Calculated properties

Formula & System & Functional & Remark & Gibbs energy rise at 25 °C (between the two points that set ωB97M-V's barrier) [kJ/mol] \\
\hline
aqueous cleavage of the Ti-N bond of Ti(NH2)3-NHTi(NH2)3 (a cluster model of a nitrogen-rich nitride of Ti) by H2O2 (keeping its O-O bond) & 3 additional explicit waters, etchant concentration 1 mol/L, via initial coordination of the entering group to the metal & B3LYP-D4/C-PCM & this method missed its lab check; the metal has fewer neighbors than in many solids, so may react far more easily than its film; the metal may hold too few waters; ωB97M-V's barriers on metals are below measured ones; forms with a further bridge, which can be much lower, were left out & 16.4 \\
Si-N scission by HF with HCl (aqueous, SiCN modeled as the cluster Si(CH₃)₂(NH₂)-NHSiH₃) & 1 M pre-complexed etchant, +3 explicit H2O, associative route & B3LYP-D4/C-PCM & this method missed its lab check; ωB97M-V's Si-N barriers are far below those from measured etch rates & 44.2 \\
aqueous reaction Zr(OSiH₃)₂(OH)-OSiH₃ + F⁻ (Zr–O cleavage, Zr silicate cluster model) & 3 additional explicit waters, etchant concentration 1 mol/L, via initial coordination of the entering group to the metal & B3LYP-D4/C-PCM & this method missed its lab check; the metal has fewer neighbors than in many solids, so may react far more easily than its film; the metal may hold too few waters; ωB97M-V's barriers on metals are below measured ones; forms with a further bridge, which can be much lower, were left out & 53.0 \\
SiH(OH)₂-SiH₃ + ClO⁻ reaction in water (Si–Si bond oxidation, silicon cluster model) & 1 M etchant, +3 explicit H2O, multi-step oxidation & B3LYP-D4/C-PCM & this method missed its lab check; only the oxidant's O transfer was searched, and its Cl transfer may be much faster & 29.6 \\
the aqueous oxidation of the Si-H bond of SiH2(CH3)-H (a cluster model of hydrogen-rich SiC or SiCO) by H2O2 & 3 further explicit waters, etchant at 1 mol/L, one-step oxidation & B3LYP-D4/C-PCM & this method missed its lab check & 140.6 \\
the aqueous cleavage of the Ge-N bond of GeF3-NHGe(OH)3 (a cluster model of the oxidised surface of a nitride of Ge) by F⁻ & 3 further explicit waters, etchant at 1 mol/L, associative path & B3LYP-D4/C-PCM & this method missed its lab check & 50.3 \\
the aqueous cleavage of the Si-O bond of Si(OH)2F-OSiH3 (a cluster model of SiO2) by water & 2 further explicit waters, in pure water, associative path & B3LYP-D4/C-PCM & this method missed its lab check & 65.5 \\
Ga–P oxidation by H₂O₂(aq) in GaP modeled as the Ga(OH)₂(H₂O)-PH₂ cluster & 1 M etchant, +2 explicit H2O, multi-step oxidation & B3LYP-D4/C-PCM & this method missed its lab check; the metal has fewer neighbors than in many solids, so may react far more easily than its film; the metal may hold too few waters; ωB97M-V's barriers on metals are below measured ones & 70.4 \\
the aqueous oxidation of the Zn-Se bond of Zn(OH)(H2O)2-SeH (a cluster model of ZnSe) by Br2 & 3 further explicit waters, etchant at 1 mol/L, multistep oxidation & B3LYP-D4/C-PCM & this method missed its lab check; the metal has fewer neighbors than in many solids, so may react far more easily than its film; the metal may hold too few waters; ωB97M-V's barriers on metals are below measured ones & 0.2 \\
HF₂⁻-mediated Ge–O cleavage of Ge(OH)F₂-OSiH₃, a cluster model of oxidized SiGe, in aqueous solution & associative pathway, 3 additional explicit waters, etchant concentration 1 mol/L & B3LYP-D4/C-PCM & this method missed its lab check & 43.8 \\
aqueous In-O scission with the HF/H₃O⁺ pair as the etchant (In(OH)₂(H₂O)-OIn(OH)₂(H₂O) cluster for In₂O₃) & 1 M pre-complexed etchant, +3 explicit H2O, new metal-ligand bond forms first & B3LYP-D4/C-PCM & this method missed its lab check; a structure keeps a stray imaginary mode; the metal has fewer neighbors than in many solids, so may react far more easily than its film; the metal may hold too few waters; ωB97M-V's barriers on metals are below measured ones; forms with a further bridge, which can be much lower, were left out & 34.3 \\
ring opening of Si(OH)₂O(SiH₂O)₂, a cluster model of strained SiO₂, by H₂F₃⁻ in aqueous solution at the Si–O bond of Si(OH)₂-O & associative pathway, 3 additional explicit waters, etchant concentration 1 mol/L & B3LYP-D4/C-PCM & this method missed its lab check & 52.6 \\
aqueous cleavage of the Si-N bond of Si(OSi(OH)3)(OH)2-NHSiH3 (a cluster model of nitride with silica on it) by H2PO4⁻ & associative pathway, 3 additional explicit waters, etchant concentration 1 mol/L & B3LYP-D4/C-PCM & this method missed its lab check; ωB97M-V's Si-N barriers are far below those from measured etch rates & 44.5 \\
reaction in water in which ClO⁻ oxidizes the Ge-H bond of GeH(SiH₃)₂-H (a molecular model of SiGe) & etchant conc. 1 M, single-step oxidation, 3 added explicit H₂O & B3LYP-D4/C-PCM & this method missed its lab check; B3LYP-D4 and ωB97M-V disagree, so the saddle may be misplaced; only the oxidant's O transfer was searched, and its Cl transfer may be much faster; ωB97M-V's barriers for Ge and SiGe are far above those from measured etch rates & 91.6 \\
the aqueous cleavage of the Si-O bond of Si(OSiH3)2(O⁻)-OSiH3 (a cluster model of SiO2 in an alkali) by acid hydrolysis with H3O⁺ & 3 further explicit waters, etchant at 1 mol/L, associative path & B3LYP-D4/C-PCM & this method missed its lab check & 82.3 \\
aqueous Si-O scission with the H₃PO₄/H₃O⁺ pair as the etchant (Si(OH)F₂-OSiH₃ cluster for SiO₂) & 1 M pre-complexed etchant, +3 explicit H2O, associative route & B3LYP-D4/C-PCM & this method missed its lab check & 55.5 \\
H₃PO₄-promoted hydrolysis of the Si-O linkage of Si(OH)₂F-OH in water & associative pathway, 3 additional explicit waters, etchant concentration 1 mol/L & B3LYP-D4/C-PCM & this method missed its lab check & 48.8 \\
neutral aqueous hydrolysis of Si(OH)₃–Ge(SiH₃)₃ (a cluster mimicking SiGe) at the Si–Ge bond & 3 additional explicit water molecules, pure water, associative mechanism & B3LYP-D4/C-PCM & this method missed its lab check; ωB97M-V's barriers for Ge and SiGe are far above those from measured etch rates & 76.1 \\
nucleophilic cleavage by F⁻ of the Si–N bond in the Si(NH₂)₂(OH)-NHSiH₃ cluster model of Si3N4 in aqueous media & 1 further explicit water, etchant at 1 mol/L, associative path & B3LYP-D4/C-PCM & this method missed its lab check; with so few waters the barrier may be far off; ωB97M-V's Si-N barriers are far below those from measured etch rates & 71.5 \\
aqueous reaction Hf(OH)₃-NHHf(OH)₃ + F⁻ (Hf–N cleavage, cluster model of an oxidized Hf nitride surface) & 3 additional explicit waters, etchant concentration 1 mol/L, via initial coordination of the entering group to the metal & B3LYP-D4/C-PCM & this method missed its lab check; the metal has fewer neighbors than in many solids, so may react far more easily than its film; the metal may hold too few waters; ωB97M-V's barriers on metals are below measured ones; forms with a further bridge, which can be much lower, were left out & 53.3 \\
OH⁻-mediated Si–O bond scission in the SiO₂ model cluster SiF₃-OSiH₃ in water & associative pathway, 6 additional explicit waters, etchant concentration 1 mol/L & B3LYP-D4/C-PCM & this method missed its lab check & 50.6 \\
the aqueous oxidation of the Si-Si bond of SiF3-SiF3 (a cluster model of silicon) by H2O2 & 3 further explicit waters, etchant at 1 mol/L, multistep oxidation & B3LYP-D4/C-PCM & this method missed its lab check & 10.1 \\
cleavage of the In–As bond by HF in water for the In(OH)₂(H₂O)-AsH₂ cluster model of InAs & 1 further explicit water, etchant at 1 M, pathway in which the metal is attacked first by the new group & B3LYP-D4/C-PCM & this method missed its lab check; the metal has fewer neighbors than in many solids, so may react far more easily than its film; the metal may hold too few waters; ωB97M-V's barriers on metals are below measured ones & 97.8 \\
H₃PO₄-assisted hydrolysis of the Si–H bond of the silicon cluster model SiH₂(SiH₃)-H in aqueous solution & with 3 extra water molecules treated explicitly, 1 mol L⁻¹ etchant, direct pathway involving no adduct & B3LYP-D4/C-PCM & this method missed its lab check & 138.2 \\